AgAlGeS₄ [C2, no. 5] | HSEsol | theoretical smallest direct gap 2.645 eV
ScPtCo2 [P4/mmm], spins 90° spiral | r²SCAN (remark: doubtful: it relaxed to a cell whose proportions differ from the given one's by over 8%) | magnetic moment 0.00 μB per atom